{"formula": "pristine RuAl(110)", "case": "Si atom (in C4H12N2Si; bonded to 2 N, and to 2 Ru and Al of the surface) of reacted SiH2(NMe2)2 (split into C4H12N2Si (on Al and Ru) and 2 × H (on Ru)), adsorption density 1.00 nm⁻²", "xc": "PBEsol ΔSCF on r2SCAN+rVV10 geometries", "remark": "not checked against measurements; other products may be lower", "core-level Si 2p3/2 binding-energy shift (relative to Si bonded to 2 H and 2 N in gaseous SiH2(NMe2)2, after adding the adsorbate-free surface's work function) [eV]": -1.43}